orthorhombic Fr$_2$TlTaO$_4$ (Imm2), neutral thallium vacancy, 32-atom cell, μ$_i$ = μ$_i$(pure element)
functional: r²SCAN+D3(BJ)
E$_{form}$: 2.02 eV

monoclinic Ti$_3$Mo$_4$RuN$_8$ (Cm), neutral nitrogen vacancy (site 5 of 8), 32-atom cell, μ$_i$ = μ$_i$(pure element)
functional: DFT (r2SCAN)
E$_{form}$: 3.02 eV

triclinic InGa$_6$As$_4$Sb$_3$ (P1), neutral antimony antisite on the gallium site (site 2 of 6), 28-atom cell, μ$_i$ = μ$_i$(pure element)
functional: DFT (PBEsol)
E$_{form}$: 1.89 eV

tetragonal LiCa$_2$NSe (P4/mmm), neutral xenon at an interstitial site, 40-atom cell, μ$_i$ = μ$_i$(pure element)
functional: SevenNet-l3i5+D3(BJ) (machine-learned potential)
E$_{form}$: 4.71 eV

orthorhombic Y$_4$Sb$_3$S (Cmmm), neutral antimony vacancy (site 1 of 2), 32-atom cell, μ$_i$ = μ$_i$(pure element)
functional: vdW-DF2
remark: doubtful: it includes the strain energy of another functional's geometry
E$_{form}$: 3.08 eV

HfTiSe2Te2 (P-3m1), neutral Se-on-Te antisite, 54-atom cell, from the pure elements
functional: optB86b-vdW
remark: doubtful: it includes the strain energy of another functional's geometry
E$_{form}$: -0.80 eV

orthorhombic Mg$_5$Y$_6$Bi (Immm), neutral yttrium vacancy (next to 1 Bi, 7 Mg and 6 Y), 24-atom cell, μ$_i$ = μ$_i$(pure element)
functional: DFT (PBEsol)
E$_{form}$: 1.46 eV

rhombohedral MnB$_2$TiO$_6$ (R$\bar{3}$), neutral titanium vacancy, 40-atom cell, μ$_i$ = μ$_i$(pure element)
functional: hybrid DFT (HSE06)
remark: doubtful: it includes the strain energy of another functional's geometry
E$_{form}$: 11.76 eV

In$_4$Se$_3$S, neutral selenium vacancy (site 3 of 6) in a sheet, 32-atom cell, μ$_i$ = μ$_i$(pure element)
functional: DFT (PBEsol)
E$_{form}$: 2.09 eV

trigonal zinc telluride (P$\bar{3}$m1), neutral zinc antisite on the tellurium site, Zn-rich case, periodic cell with 36 atoms
functional: PBEsol+D3(BJ)
remark: doubtful: it includes the strain energy of another functional's geometry
E$_{form}$: 4.13 eV

hexagonal Y$_2$Ni$_2$Te (P$\bar{6}$m2), neutral tellurium vacancy, 35-atom cell, μ$_i$ = μ$_i$(pure element)
functional: PET-OMat-S (machine-learned potential)
E$_{form}$: 3.16 eV

tetragonal TaMnIrRh (I$\bar{4}$m2), neutral manganese antisite on the rhodium site, 32-atom cell, μ$_i$ = μ$_i$(pure element)
functional: SevenNet-l3i5 (machine-learned potential)
E$_{form}$: 1.26 eV